| Formula | Symmetry | Functional | Energy of formation [eV/atom] |
|---|---|---|---|
| Pb2HgO2IBr | Cm | r2SCAN+rVV10 | -0.98 |
| Cs4ScPu3S8 | R-3m | r2SCAN+rVV10 | -1.96 |
| Na3Y2NpSe6 | C2/m | r2SCAN+rVV10 | -1.91 |
| C12H12Ag2N8Zn | P-421c | r2SCAN+rVV10 | -0.02 |
| Ba7AgBi2O2 | I4/mmm | r2SCAN+rVV10 | -1.48 |
| SrAg2CoF8 | P1 | r2SCAN+U | -2.31 |
| Pd19Ge12 | C2 | DFT (r2SCAN) | -0.42 |
| YCuAu | Cmcm | DFT (r2SCAN) | -0.58 |
| W7Mn | R-3m | DFT (r2SCAN) | 0.08 |
| TlAgTiTe3 | P21/m | r2SCAN+rVV10 | -0.53 |
| CsGaBr4 | Pnma | r2SCAN+rVV10 | -1.41 |
| LaNiRhGa2 | P4/nmm | DFT (r2SCAN) | -0.74 |